Task: estimate the DFT (r2SCAN) result for ordered In0.5Ga1.5O3 [Cm, monoclinic] (-3% biaxial strain in the (010) plane, other dimensions held).
Answer: electron effective mass 0.25 m_e

Q: What does DFT (PBE) give for a sheet of Al2SeS?
A: The electron effective mass is 0.54 m_e.

Q: What does r2SCAN+D3(BJ) give for ZnIn2SiO6 [I4/m, tetragonal]?
A: The electron effective mass is 0.27 m_e.

Q: What does TPSS give for BaSrZr2O6 [P4/mmm, tetragonal] (+2.4% uniaxial strain along [001])?
A: The electron effective mass is 0.51 m_e.